1. HgZnCr2O8 (Pm): r2SCAN+rVV10 atomic volume 12.5 Å^3/atom
2. Na4CaP2 (R-3m, rhombohedral): hybrid DFT (HSE06) calculated minimum direct band gap 1.66 eV
3. (NO2)(ClF2) (P2/m, monoclinic): r2SCAN+D4 calculated bandgap 2.22 eV
4. SrMgIn2O5 (Cmcm): r2SCAN, averaged at 300 K avg. mh* 4.10 m_e
5. Y2Ti3MoO12 (P21/c, monoclinic): DFT (r2SCAN) (remark: without LO-TO splitting) highest Γ-point phonon frequency 887 cm-1
6. cesium ditungstate (Cs2W2O7) (Cmce, orthorhombic): r2SCAN, of the electrons alone, at long wavelengths index of refraction (n) 1.718, linear birefringence 0.131
7. ZrCuGeP (P4/nmm, tetragonal), wavelength: 633, thickness: 10: DFT (r2SCAN) minimum plasma energy over polarizations 1.85 eV, reflectance at 633 nm 50 %, −ε1/ε2 at 633 nm 0.00, L* 75, a* (CIE 1976 L*a*b*) -1, CIE b* 2
8. CuInSi4As4 (P1, triclinic): hybrid DFT (HSE06) calculated bandgap 1.23 eV